Simulation summary

CCSD(T)//ωB97X-D3(BJ) run on ionizing electron–ZrCl3(NCO) collision producing ZrCl3 + NCO⁺ + 2e in the gas phase (remark: not checked against measurements) finished: thermochemical threshold energy at 0 K = 16.74 eV
r2SCAN+rVV10 run on polar orthorhombic (Pca21) Hf0.5Zr0.5O2 with C on 1.56% of the anion sites and compensating vacancies on 1.56% of the O sites, fully relaxed at zero stress, one Hf16Zr16CO62 special quasirandom structure, uniform switching path that exchanges the polar and spacer layers (remark: not checked against measurements) finished: switching barrier = 47.5 meV per formula unit, energy of the reversed state relative to the start, with the dopants left in place = 17.9 meV per formula unit, spontaneous polarization (half the charge switched along c) = 48.9 μC/cm²
PBEsol on HSE06 geometries run on wurtzite gallium(III) nitride in P63mc, cadmium–silicon complex (CdGa–SiGa), charge +1, spin 1/2, about C1 symmetry, nucleus: Si with 4 N at 1.74 to 1.80 Å, part of the defect, 3.92 Å from the atom with the most spin finished: net spin on the atom (in its Voronoi cell) = 0.000 electrons
optB88-vdW//rev-vdW-DF2 run on reaction Co(CH3CH(CH2)CH3)(tmeda)Cl* → Co(CH3C(CH2)CH3)(tmeda)Cl* + H* on Al/Co-terminated CoAl(110), tmeda: tetramethylethylenediamine (remark: this method puts whole depositions too far uphill; a bond is so stretched that an adsorbate may be little more than its pieces) finished: reaction energy (each species adsorbed separately) = 0.00 eV
PBEsol + Landauer transport run on substitutional Mn on the Al site at the Σ5(210)[001] symmetric tilt grain boundary of CsCl-type RuAl, 2.51 solute atoms/nm² (remark: the same calculation in r2SCAN missed its lab check on pure metals' clean boundaries; what a magnetic solute adds depends strongly on the functional; may not be converged) finished: specific resistance of one spin channel alone (spin up) = 3.76 fΩ m², specific resistance of one spin channel alone (spin down) = 3.80 fΩ m²
PBEsol (partly with r2SCAN force constants) + T-matrix and Boltzmann transport run on bixbyite indium sesquioxide, indium-site cobalt (CoIn), In site with S6 point symmetry, q = +1, N_unpaired = 1, no scattering by free carriers, 1×10²⁰ defects per cm³ (remark: the same calculation in r2SCAN missed its lab check on dopants that give free carriers; the defect's scattering is probably a little low; leaves out scattering by the defect's spin or reorientation; the change in the bonds probably reaches beyond the atoms calculated; sensitive to a small gap between the defect's levels) finished: lattice thermal conductivity at 300 K (free paths limited by boundaries to 20 nm) = 3.38 W/(m K), lattice thermal conductivity at 300 K (free paths limited by boundaries to 100 nm) = 5.64 W/(m K), lattice thermal conductivity at 300 K (free paths limited by boundaries to 1000 nm) = 9.54 W/(m K)
rev-vdW-DF2 run on AlH(dmap) adsorbed on Ni(111), dmap: 1-dimethylamino-2-propoxide (remark: some starts fell apart, so it may be short-lived) finished: net Bader charge on the adsorbate = 0.59 e, work function change on adsorption (one adsorbate per 0.85 nm²) = -2.12 eV, highest harmonic wavenumber of the adsorbate = 3056 cm-1
r2SCAN ΔSCF on r2SCAN+rVV10 geometries run on clean InP(110) surface, C atom (bonded to 3 H and N; one of 2 alike) of intact adsorbed SiMe3(NMe2), areal coverage of 0.68 per square nanometer (remark: its lab check passed, but had no case like this) finished: core-level C 1s binding energy (from the vacuum level of the adsorbate-free surface, calibrated to one measured line) = 290.56 eV
rev-vdW-DF2 run on clean Re(0001) single-crystal surface, ordered monolayer of the amine C8H19N (R-NH2 → RNH2*, R = octyl), surface density 4.36 molecules per nm², 2 in each cell (remark: not checked against measurements) finished: reaction energy per molecule (from the uncoated surface and the gas, negative if favourable) = -1.54 eV, reaction energy per area (from the uncoated surface and the gas, negative if favourable) = -6.7 eV/nm², work function of the uncoated surface = 5.28 eV
r2SCAN+rVV10 run on amorphous InGaZnO4 with a surface OH density of 6.9 nm⁻², gain peak (mostly the antisymmetric Si-H stretch of SiH2 bonded to two O) in the infrared difference spectrum (after less before, reacting groups only, field normal to the surface, 20 cm-1 line width) of the step O-SiH3* + H2O → O-SiH2(OH)* + H2 (earlier: SiH3(NiPr2) binds at O-H and loses NiPr2 as HNiPr2), cell area 1.2 nm² (remark: not checked against measurements; one small patch, and a learned potential made the glass; the product may have lower forms) finished: infrared intensity gained (per cell, as that of one line of the same height) = 67 km/mol
HSE06 on r2SCAN geometries run on amorphous 2:1:2 indium-gallium-zinc oxide, In atom (bonded to 5 O at 2.04 to 2.30 Å), sample 5, generated by quenching, no defect introduced (remark: such values missed their lab check, which had only other elements; a learned potential made the glass; the sign means little, as η is near 1) finished: quadrupole coupling C_Q of ¹¹⁵In = -259 MHz
r2SCAN on HSE06 geometries run on sapphire (aluminium oxide), gallium–silicon complex (GaAl–SiAl), charge state 0, total spin 1/2, approximate point group C3 (remark: this charge is never the stable one) finished: net spin on all the Al atoms = 0.03 electrons, net spin on all the Ga atoms = 0.44 electrons, net spin on all the O atoms = 0.53 electrons, net spin on all the Si atoms = 0.00 electrons
hybrid DFT (HSE06) run on a regular Ge-Ge bond with added H near the interface of GeO2 on Ge(001) (model 2), 0.0 Å into the Ge from interface 1 (remark: one site in one model; the passivant doesn't stay bonded at the defect; not checked against measurements) finished: binding energy (positive if bound) relative to a free H atom (Fermi level at the VBM of Ge) = 2.63 eV, binding energy (positive if bound) relative to a free H atom (Fermi level at mid-gap of Ge) = 2.30 eV, binding energy (positive if bound) relative to a free H atom (Fermi level at the CBM of Ge) = 1.97 eV
r2SCAN molecular dynamics run on clean MgO(100), one impact of a neutral 15 eV Ar atom, incident along the normal, aimed at a point 0.1 Å from the middle of the widest gap between the top atoms, on a line that passes 1.40 Å from O at the top and 1.45 Å from Mg at the top, slab at 0 K (remark: not checked against measurements; one trajectory, not a mean) finished: number of the slab's bonds left broken = 0.00
ωB97M-V/SMD//B3LYP-D4 run on cleavage of the W–O bond by aqueous F⁻ in the WO2(OH)-OWO2OH cluster model of WO3, no further explicit waters, etchant at 1 mol/L, a path on which the metal first binds the new group (remark: this method missed its lab check; the metal has fewer neighbors than in many solids, so may react far more easily than its film; the metal may hold too few waters; with so few waters the barrier may be far off; ωB97M-V's barriers on metals are below measured ones; forms with a further bridge, which can be much lower, were left out) finished: gas-phase electronic part of the Gibbs energy barrier at 25 °C = 35.5 kJ/mol, continuum solvation part of the Gibbs energy barrier at 25 °C = 11.9 kJ/mol, zero-point part of the Gibbs energy barrier at 25 °C = -16.8 kJ/mol, thermal enthalpy part of the Gibbs energy barrier at 25 °C = -0.1 kJ/mol, entropic (-TΔS) part of the Gibbs energy barrier at 25 °C = 0.5 kJ/mol
r2SCAN on HSE06 geometries run on beta-gallia, gallium-site platinum (PtGa), charge 0, spin 1/2, on the Ga site with 6 O at a mean 2.00 Å, about C1 symmetry, nucleus: Ga with 6 O at 1.89 to 2.11 Å, 3.1 Å from the atom with the most spin finished: quadrupole coupling eQVzz/h of ⁶⁹Ga = -10.8 MHz, net spin on the atom (in its Voronoi cell) = 0.000 electrons
transition-state theory with Eckart tunneling on PBE0-D3(BJ)//ωB97X-D3(BJ) run on the gas-phase protolysis SiCl4 + CH3SH → SiCl3SCH3 + HCl (remark: the same calculation in ωB97M-V missed its lab check on rates) finished: log10 of the rate constant in cm³ molecule⁻¹ s⁻¹ (100 °C, high-pressure limit) = -29.4, log10 of the rate constant in cm³ molecule⁻¹ s⁻¹ (200 °C, high-pressure limit) = -26.1, log10 of the rate constant in cm³ molecule⁻¹ s⁻¹ (300 °C, high-pressure limit) = -24.0, log10 of the rate constant in cm³ molecule⁻¹ s⁻¹ (400 °C, high-pressure limit) = -22.4
PBE0-D3(BJ)/SMD//B3LYP-D4 run on OH⁻ attack on a Si(OH)F2-OSiH3 cluster representing SiO2 with Si–O bond rupture in aqueous medium, with 6 extra explicit water molecules and 1 M etchant, via an associative route other than the lowest route identified (remark: this method missed its lab check) finished: Gibbs energy barrier at 25 °C (largest rise from the reactants or any minimum reached first) = 54.5 kJ/mol
rev-vdW-DF2 run on the reaction H2O* + I* → HI* + OH* on Co/Si-terminated CoSi2(110) (remark: not checked against measurements) finished: reaction energy (each species adsorbed separately) = 0.46 eV
optB86b-vdW run on bilayer of WSiGeN4 (N-Si-N-W-N-Ge-N from the bottom) on WSi2N4 in AbBcBbA CbBaBbC stacking, stacking listed bottom to top, anions in uppercase, layers strained to a common in-plane lattice constant (remark: not checked against measurements) finished: valence band maximum relative to the vacuum above = -5.748 eV, conduction band minimum relative to the vacuum above = -3.906 eV
hybrid DFT (HSE06) run on rutile stannic oxide, aluminum–antimony complex (AlSn–SbSn), charge +1, spin 1/2, about C1 symmetry, nucleus: Al with 6 O at 1.85 to 2.12 Å, part of the defect, 2.12 Å from the atom with the most spin (remark: the isotropic part lacks core polarization) finished: principal ²⁷Al hyperfine value (smallest in size) = -10.2 MHz, principal ²⁷Al hyperfine value (middle in size) = -12.8 MHz, principal ²⁷Al hyperfine value (largest in size) = -13.0 MHz
DFT (r2SCAN) run on Σ5 (210)[001] symmetric tilt grain boundary in CsCl-type NiAl, tensile loading along the GB normal, 0 K, lateral cell constrained, 88 sites, minimum in-plane width 5.7 Å, GBs 14 Å apart, E_cut = 450 eV, strain referred to the clean bicrystal length (remark: not fully relaxed) finished: radius of the largest void, to the nearest nucleus (at 21% strain) = 3.2 Å, largest lateral slip between neighbouring atoms (at 21% strain) = 2.7 Å
HSE06 ΔSCF run on Si3N4/GaN (polar faces), Si atom (bonded to 4 N at 1.77 to 1.91 Å; 3.5 Å from the defect's centre; 1.4 Å into the amorphous Si3N4 from the interface at the N face (000-1) of GaN) at interstitial H (charge +1; 0.2 Å into the amorphous Si3N4 from the interface at the N face (000-1) of GaN) in a stack (remark: atoms' shifts narrowly missed their lab check; one small model of the interface; the frozen core made Si's shifts 12% too large in test molecules) finished: core-level Si 2p binding-energy shift (relative to the mean line inside the amorphous Si3N4 without the defect) = 1.19 eV
rev-vdW-DF2 run on dissociation of adsorbed SiH2Cl2 into SiHCl2* and H* on Si-terminated WSi2(112) (tetragonal phase) bearing 4.8 CH3 per nm², surface cell area 1.24 nm² (remark: this method missed its lab check on clean surfaces' barriers; the surface itself rearranges; the layer rearranges into a higher form than its reference, and a lower one may exist; the saddle is mainly another motion than the bond's breaking) finished: reverse activation barrier from the separately adsorbed products = 1.28 eV
DFT (r2SCAN) run on TaC in Fm-3m, Sn on C's site, rich limits set by the pure elements or spontaneous vacancies, ignoring other compounds (remark: not checked against measurements) finished: solution energy (Ta-rich, Sn from bulk Sn) = 8.17 eV, solution energy (C-rich, Sn from bulk Sn) = 8.80 eV
LAK with a full core hole on r2SCAN geometries run on a-Ga-Zn-O (cation ratio Ga:Zn = 1:1), mean spectrum of 8 random O atoms, defect-free quenched configuration #7, spectral broadening 1 eV, measured ZnO peak used as the energy calibration standard (remark: not checked against measurements; a learned potential made the glass) finished: peak cross-section of the O K-edge absorption (the only peak) = 1.08 Mb
DFT (PBEsol) run on α-cristobalite SiO2(101) surface with 4.9 single silanol groups per nm², band of the antisymmetric C-H stretch of CH2 bonded to two C (mixed with the antisymmetric C-H stretch of CH3 bonded to C; antisymmetric C-H stretch of CH2 bonded to C and Si; one mode per cell) at the reacting site after the step O-H* + Si(nPr)(OMe)3 → O-Si(nPr)(OMe)2* + MeOH, cell area 1.6 nm² (remark: such values missed their lab check in r2SCAN+rVV10; the product may have lower forms) finished: harmonic wavenumber = 2987 cm-1
HSE06 on r2SCAN geometries run on amorphous 4:1:1 indium-gallium-zinc oxide, Ga atom (bonded to 4 O; 3.36 Å from the defect) at an O vacancy holding two H (charge +2; as one H on metal and a hydroxyl; the missing O was bonded to 3 In and 1 Zn; nearest metals In at 2.1 Å, In at 2.3 Å, Zn at 2.3 Å, In at 2.6 Å and Ga at 3.3 Å) (remark: such values missed their lab check; a learned potential made the glass; the sign means little, as η is near 1) finished: quadrupole coupling C_Q of ⁷¹Ga = 18.0 MHz
optB88-vdW//rev-vdW-DF2 run on CH3* on CH2CHCH2-precovered Ir(111), 2.9 CH2CHCH2 nm⁻², surface cell area 1.03 nm² (remark: the same calculation in rev-vdW-DF2 missed its lab check on clean surfaces) finished: adsorption energy (negative if bound) = -2.02 eV, change in adsorption energy from the clean surface (positive if weaker) = 0.18 eV
DFT (r2SCAN) run on a-In-Zn-O (cation ratio In:Zn = 1:3), 19 O atoms (those within 4 Å of the defect) at an O vacancy with one H 3.7 Å away (charge -1; as H on metal; the missing O was bonded to 4 Zn; the metals nearest to the vacant site are Zn at 1.3 Å, Zn at 1.7 Å, Zn at 1.7 Å, Zn at 2.8 Å and In at 3.3 Å) (remark: not checked against measurements; a learned potential made the glass; it may ionize in a larger cell; metals trap two of the electrons, and in HSE06 such forms are almost never as stable as charge +1; includes a lasting rearrangement of the glass; without the cell's charged background, about 0.2 eV higher per unit of positive charge) finished: mean initial-state O 1s binding-energy shift (relative to the same atoms without the defect) = -0.07 eV
r2SCAN-D4/SMD//B3LYP-D4 run on aqueous-phase HF2⁻ + Ge(OGeH3)2(GeH3)-GeH3 step cleaving the Ge-Ge bond (cluster representation of germanium with native oxide), adduct-free direct pathway, 1 M etchant, 3 added explicit waters (remark: this method missed its lab check; in ωB97M-V/SMD it lies below a neighboring minimum, so is no barrier from that side) finished: Gibbs energy of the third transition state relative to the separated reactants (H transfer, 25 °C) = 88.4 kJ/mol
ωB97M-V//ωB97X-D3(BJ) run on gas-phase dissociation Hf(SiH3)(NMe2)3⁻ → Hf(NMe2)3⁻ + SiH3 (remark: not checked against measurements; the ion is at best metastable; a dipole-bound anion wouldn't show in this basis) finished: dissociation energy at 0 K = 2.87 eV